DFT results

r2SCAN+U predicts that Mg2CrSbO6 in P2_1/m has an elastic constant (C46) of -2.2 GPa.

r2SCAN predicts that intermetallic Ca6Ag5Sn in Immm has an elastic constant (C11) of 72.7 GPa, an elastic constant (C12) of 29.3 GPa, an elastic constant (C13) of 20.3 GPa, an elastic constant (C22) of 68.8 GPa, an elastic constant (C23) of 29.3 GPa and an elastic constant (C33) of 71.2 GPa.

r2SCAN predicts that intermetallic Pt4Cu3Ga2 in C2/m has an elastic constant (C11) of 277 GPa, an elastic constant (C12) of 191 GPa, an elastic constant (C13) of 141 GPa, an elastic constant (C22) of 298 GPa, an elastic constant (C23) of 151 GPa and an elastic constant (C33) of 295 GPa.

r2SCAN predicts that the erbium platinum germanide ErPtGe2 in Immm has an elastic constant (C44) of 73.3 GPa, an elastic constant (C55) of 36.2 GPa and an elastic constant (C66) of 54.4 GPa.

r2SCAN+rVV10 gives La5As4Te in Immm an elastic constant (C11) of 123 GPa, an elastic constant (C12) of 21.5 GPa, an elastic constant (C13) of 65.3 GPa, an elastic constant (C22) of 165 GPa, an elastic constant (C23) of 21.5 GPa and an elastic constant (C33) of 122 GPa.

r2SCAN+rVV10 predicts that intermetallic MgBi2 in C2/m has an elastic constant (C44) of 11.9 GPa, an elastic constant (C55) of 16.2 GPa, an elastic constant (C66) of 15.2 GPa, an elastic constant (C15) of -6.3 GPa, an elastic constant (C25) of -2.6 GPa and an elastic constant (C35) of 2.8 GPa.

r2SCAN predicts that intermetallic LaCuAl6 in P4/mmm has an elastic constant (C11) of 122 GPa, an elastic constant (C12) of 48.8 GPa, an elastic constant (C13) of 63.1 GPa, an elastic constant (C33) of 154 GPa, an elastic constant (C44) of 60.9 GPa and an elastic constant (C66) of 49.0 GPa.

r2SCAN gives the barium niobium oxide Ba4Nb3O10 in I4/mmm an elastic constant (C11) of 285 GPa, an elastic constant (C12) of 82.3 GPa, an elastic constant (C13) of 87.6 GPa, an elastic constant (C33) of 255 GPa, an elastic constant (C44) of 57.1 GPa and an elastic constant (C66) of 73.7 GPa.

r2SCAN predicts that the lanthanum yttrium scandium oxide La3YSc4O12 in Pm has an elastic constant (C11) of 293 GPa, an elastic constant (C12) of 115 GPa, an elastic constant (C13) of 125 GPa, an elastic constant (C22) of 261 GPa, an elastic constant (C23) of 110 GPa and an elastic constant (C33) of 277 GPa.

r2SCAN predicts that intermetallic MnGa3 in Pnma has an elastic constant (C11) of 120 GPa, an elastic constant (C12) of 32.3 GPa, an elastic constant (C13) of 46.9 GPa, an elastic constant (C22) of 162 GPa, an elastic constant (C23) of 17.1 GPa and an elastic constant (C33) of 112 GPa.

r2SCAN gives the vanadium phosphide V3P2 in P4/m an elastic constant (C11) of 320 GPa, an elastic constant (C12) of 86.5 GPa, an elastic constant (C13) of 86.7 GPa, an elastic constant (C33) of 269 GPa, an elastic constant (C44) of 122 GPa and an elastic constant (C66) of 120 GPa.

r2SCAN gives intermetallic Sr3AgZn in P2_1/m an elastic constant (C44) of 12.7 GPa, an elastic constant (C55) of 9.6 GPa, an elastic constant (C66) of 12.6 GPa, an elastic constant (C15) of -0.3 GPa, an elastic constant (C25) of 1.9 GPa and an elastic constant (C35) of -3.2 GPa.

r2SCAN+rVV10 predicts that the potassium gold iodide KAuI4 in P2_1/c has an elastic constant (C46) of 0.8 GPa.

r2SCAN predicts that the scandium zirconium iron silicide ScZrFeSi2 in C2/m has an elastic constant (C11) of 236 GPa, an elastic constant (C12) of 85.0 GPa, an elastic constant (C13) of 52.1 GPa, an elastic constant (C22) of 228 GPa, an elastic constant (C23) of 72.2 GPa and an elastic constant (C33) of 261 GPa.

r2SCAN gives the yttrium scandium selenide YSc2Se in Cmcm an elastic constant (C44) of 37.8 GPa, an elastic constant (C55) of 67.9 GPa and an elastic constant (C66) of 55.6 GPa.

r2SCAN gives NbTeO5 in P1 an elastic constant (C11) of 130 GPa, an elastic constant (C12) of 74.7 GPa, an elastic constant (C13) of 52.6 GPa, an elastic constant (C22) of 233 GPa, an elastic constant (C23) of 104 GPa and an elastic constant (C33) of 268 GPa.